- an isolated pair of neutral Cu and Rh atoms, lowest electronic state found: scalar-relativistic r2SCAN E(HOMO) at a distance of 2.2 Å -4.65 eV
- Ge-doped m-Hf0.5Zr0.5O2 (P21/c), 18.8 cat% Ge, fully relaxed Hf13Zr13Ge6O64 supercell, one special quasi-random structure: r2SCAN+rVV10 (remark: not checked against measurements; the monoclinic phase is strongly distorted) ε∞ (mean) 4.62
- amorphous InGaZnO4 cooled from the melt at 270 K/ps, O atom (neighbours Ga at 1.80 Å (which has 4 O), Ga at 1.88 Å (5 O), In at 2.05 Å (6 O)), quenched structure 4, no defects, broadening of 1 eV, energy axis shifted so the ZnO peak matches experiment: LAK with a full core hole on r2SCAN geometries (remark: not checked against measurements; a learned potential made the glass) oxygen K-edge photoabsorption cross section at peak 1 of 4 1.13 Mb, O K-edge absorption cross section at the 2nd of 4 peaks 0.68 Mb, peak absorption cross section σ_peak at the oxygen K edge (3rd peak out of 4) 0.40 Mb, absolute height of the 4th of 4 oxygen K-edge XAS peaks 0.41 Mb
- gaseous GeF⁺, singlet, cation of: fluorogermylidyne radical: ωB97X-D3(BJ) net Hirshfeld charge on the Ge atom 1.12 e, net Hirshfeld charge on the F atom -0.12 e
- wurtzite Al0.83Sc0.17N with In on 4.17% of the cation sites, stress-free, one quasi-random Al38Sc8In2N48 cell, single domain: DFT (PBEsol) (remark: not checked against measurements) piezoelectric stress constant e33 1.92 C m⁻², piezoelectric stress constant e31 -0.69 C m⁻², piezoelectric stress constant e15 -0.33 C m⁻², effective piezoelectric stress coefficient e31,f of a clamped film -1.57 C m⁻²
- monoclinic Al3YN4 in Cm, carbon at an interstitial site, ordered alloy, chemical potentials referenced to the elemental phases: hybrid DFT (HSE06) (remark: a lower state may be missing; not checked against measurements) defect formation energy at the valence band maximum (q = -1) 5.84 eV, defect formation energy at the valence band maximum (q = -2) 8.86 eV
- aqueous cleavage of the Si-H bond of Si(OH)-H on an edge of a ten-atom cage cut from silicon and capped with H, as on a (100) face (a cluster model of silicon) by F⁻, 3 extra explicit H2O, [etchant] = 1 M, associative pathway: ωB97M-V/SMD//B3LYP-D4 (remark: this method missed its lab check; no saddle was found, so a constrained structure stands in for it) Gibbs free energy of the first transition state (Si-F bond formation) relative to the separated reactants at 25 °C 46.8 kJ mol⁻¹
- bare TiN(100), surface Ti atom (bonded to 5 N, and to N of the adsorbate; 0.2 Å below the adsorbate-free surface's top heavy atom) beside reacted trisilylamine (rearranged), coverage 0.86 per nm²: r2SCAN on r2SCAN+rVV10 geometries (remark: other products may be lower) initial-state Bader charge of Ti (no core hole) 1.82 e, Bader charge of Ti with the core hole (hole charge included) 1.44 e